First-principles data

With r2SCAN meta-GGA, we obtain for rhombohedral Co9Ta2Zr (#166) a site moments (Zr) of -0.39 μB.
With r²SCAN+rVV10, we obtain for monoclinic Na2Np2PaSe6 (#12) a formation energy of -1.7 eV/atom.